First-principles data

compound & symmetry & case & theory & remark & result \\
\hline
H$_{16}$As$_3$PF$_4$ & Cm, #8 & - & r2SCAN+D3(BJ)-ATM & doubtful & hole eff. mass (directional harmonic avg.) 4.493 m_e \\
SnGeO$_4$(110) slab & I4$_1$md, #109 & 4.7 Å film & HSE06@PBE & - & calculated band gap 3.5 eV \\
CaCdF$_4$(100) slab & Pmmn, #59 & 5.8 Å film & PBE0@PBE & - & calculated direct gap E$_g$,dir 6.500 eV \\
Sn$_2$S$_3$Se & P3m1, #156 & P$_{\mathrm{Se}}$ center, 1 in 4 & PBE+D3(BJ) & - & energy of substitution 1.8 eV \\
NaLiI$_6$O$_{16}$ & P-4, #81 & - & DFT (PBE) & doubtful: the cell and its end members may not have kept one structure & E$_{mix}$ (ref. NaI$_3$O$_8$ and LiI$_3$O$_8$, both P-4) 2.289 meV/atom \\
ZrMoN2 & P-6m2 & (11-20) surface, 6.0 Å film & DFT (PBE) & - & work function Φ 3.6 eV \\
β-PtI2 & P21/c & (001) surface, 6.7 Å film & DFT (PBEsol) & - & mean nearest-neighbor separation 2.606 Å; film thickness measured between the outermost atomic centers 7.087 Å; minimum nearest-neighbour distance 2.577 Å \\
Fe$_3$Ni$_2$ & R-3m, #166 & - & PET-OMat-S (machine-learned potential) & - & elastic constant C$_{11}$ 276.7 GPa; elastic constant C$_{12}$ 133.4 GPa; elastic constant C$_{13}$ 82.60 GPa; elastic constant C$_{33}$ 333.9 GPa; elastic constant C$_{44}$ 37.43 GPa \\